Computed values

Within PET-OMat-S (machine-learned potential), rhombohedral ZrAg (R-3m) is found to have an E_form of 0.06 eV per atom. Within PBE, a nanosheet of Ga3TeSeS (under an in-plane biaxial strain of +1.5%) is found to have an ionization potential (IP) of 5.36 eV.